Simulation summary

thermal ALD recipe for Rh on Rh(111) (Rh(acac)(cod)/purge/O$_{2}$/purge/H$_{2}$/purge), doses: 10 Pa for 2 s then 100 Pa for 10 s then 100 Pa for 10 s, with 5 s purges, acac: acetylacetonate, cod: 1,5-cyclooctadiene; a mean-field microkinetic model on optB88-vdW//rev-vdW-DF2 (worse than guessing on published processes) (remark: this model missed its lab check; the model has no sink for the precursor's carbon, so any that stays limits growth; no growth of Rh; that may be false, as this functional puts deposition too far uphill); net Rh growth per cycle (100 °C): 0.013 atoms/nm²